First-principles data

Rb2NpCl4F2 in C2/m, monoclinic was studied in r²SCAN+U, where its EFG tensor eigenvalue V_zz for Rb equals 2.25 ×10²¹ V/m², its EFG asymmetry (Rb) equals 0.87, its unsigned quadrupole coupling constant (QCC) of Rb equals 7.26 MHz, its highest nuclear quadrupole resonance frequency of rubidium equals 4.06 MHz, its EFG tensor eigenvalue V_zz for Cl equals 4.82 ×10²¹ V/m² and its EFG asymmetry (Cl) equals 0.58. RhIrPt2 in Pmm2 was studied in r2SCAN meta-GGA, where its ε_1 at 633 nm equals -30 and its imaginary part of the dielectric constant at a wavelength of 633 nm equals 28. Within r2SCAN meta-GGA, Y11Mg9Zn4 in Cmmm, orthorhombic is found to have an EFG tensor eigenvalue V_zz for Zn of -1.85 ×10²¹ V/m², an EFG asymmetry (Zn) of 0.42, an unsigned quadrupole coupling constant (QCC) of Zn of 5.45 MHz and a highest nuclear quadrupole resonance frequency of zinc of 1.58 MHz. Ag2PbRhF8 in P2/m, monoclinic was studied in HSE06 hybrid DFT, where its calculated spin-resolved band gap (one channel) equals 3.52 eV. Within r2SCAN meta-GGA, Cu7Ag3 in P4/mmm, tetragonal is found to have an unscreened plasma frequency of 8.53 eV, a root-mean-square Fermi velocity of 11.2 ×10⁵ m/s, a resistivity–mean free path product (ρλ) of 7.73 ×10⁻¹⁶ Ω m², a minimum plasma frequency of 8.18 eV, a maximum plasma frequency of 8.70 eV and a product of resistivity and electron mean free path along the most favourable axis of 7.24 ×10⁻¹⁶ Ω m². Ca3Hg2 in P4/mbm, tetragonal was studied in r2SCAN meta-GGA, where its stiffness matrix element C11 equals 45.4 GPa, its stiffness matrix element C12 equals 28.3 GPa, its stiffness matrix element C13 equals 30.6 GPa, its stiffness matrix element C33 equals 40.0 GPa, its stiffness matrix element C44 equals 20.4 GPa and its stiffness matrix element C66 equals 8.4 GPa. Within HSE06 hybrid DFT, FrAtBr2 in R-3m, rhombohedral is found to have a calculated E_g (direct) of 3.01 eV, a calculated electronic band gap E_g with SOC included of 2.19 eV and a calculated smallest same-k valence-to-conduction gap with SOC of 2.57 eV. Mn4FeGa in C2/m was studied in r2SCAN meta-GGA (remark: metallic, and in good metals electrons carry most of the heat), where its bulk/shear modulus ratio equals 1.41, its longitudinal sound velocity equals 5.17 km s⁻¹, its speed of sound (transverse waves) equals 3.12 km s⁻¹, its Debye-averaged speed of sound equals 3.45 km s⁻¹, its T_Debye equals 434 K and its minimum lattice thermal conductivity equals 1.1 W m-1 K-1. Within r²SCAN+U, Rb2PuO2Br4 in C2/m is found to have a ΔH_f of -2.02 eV atom⁻¹. Within r2SCAN meta-GGA, Na3Th2PuN6 in C2/m, monoclinic is found to have a thorium 6d occupation number per atom of 1.8, a mean energy of the filled thorium 6d states measured from the valence band edge of -2.50 eV, a thorium 5f occupation number per atom of 0.7, a mean energy of the filled thorium 5f states measured from the valence band edge of -1.48 eV, a plutonium 6d occupation number per atom of 1.9 and a mean energy of the filled plutonium 6d states measured from the valence band edge of -2.91 eV. Sr3LaCo2O8 in Cm, monoclinic was studied in r²SCAN+U, where its average volume per atom equals 13.0 A^3/atom. YPaPu2N4 in P2/m, monoclinic was studied in r2SCAN meta-GGA, where its average volume per atom equals 15.2 A^3/atom. Sr2PdZn5 in Cmcm, orthorhombic was studied in r2SCAN meta-GGA, where its optical reflectivity R at 450 nm equals 66 %, its optical reflectivity R at 550 nm equals 69 %, its optical reflectivity R at 633 nm equals 70 % and its optical reflectivity R at 650 nm equals 70 %. Within r2SCAN meta-GGA, HfNiZn11 in C2/m, monoclinic is found to have a stiffness matrix element C11 of 169 GPa, a stiffness matrix element C12 of 83.1 GPa, a stiffness matrix element C13 of 78.3 GPa, a stiffness matrix element C22 of 182 GPa, a stiffness matrix element C23 of 85.8 GPa and a stiffness matrix element C33 of 194 GPa. Within r²SCAN+SOC, Ba2SnS4 in Pna21 is found to have a valence-band spin splitting of 0.00 meV, an α (VB spin splitting) of 0.07 eV Å and an energy separation of the spin-split conduction bands of 0.00 meV. Ba2AtBrF2 in P4mm, tetragonal was studied in r²SCAN+SOC, where its r2SCAN gap with SOC equals 3.72 eV.